the gas-phase reaction YCl2(OtBu) → YCl2 + OtBu was studied in ωB97M(2)//PBE0-D3(BJ) (remark: not checked against measurements), where its bond dissociation enthalpy at 298 K equals 498.6 kJ/mol.